* TaW2N3 (R32, rhombohedral), biaxial ε_∥ = +3%, (0001) plane: r²SCAN volume 10.9 Å³ per atom
* MgZn5O6 (Cm), +2.4% biaxial strain in the (001) plane: MACE-MPA-0 (machine-learned potential) volume 12.7 Å³ per atom